Simulation summary

Crystal  Space group  Method  Remark  ΔE relative to the Pm ordered structure (39% unlike pairs) [meV atom⁻¹]
ordered In$_{0.75}$Ga$_{0.25}$Te$_{0.25}$Se$_{0.75}$  Cm  LDA  doubtful: it includes the strain energy of another functional's geometry  2.239